* amorphous InGaZnO4 (cooled at 270 K/ps), O atom (bonded to 1 In, 1 Ga and 2 Zn; 2.80 Å from the defect) at an O vacancy (charge 0; the missing O was bonded to 2 Ga and 1 Zn; nearest metals Zn at 1.6 Å, Ga at 1.8 Å, Ga at 1.8 Å, Zn at 3.2 Å and In at 3.4 Å): r²SCAN (remark: such values missed their lab check; a learned potential made the glass) C_Q(¹⁷O) 2.51 MHz, asymmetry η_Q of the quadrupole coupling tensor 0.43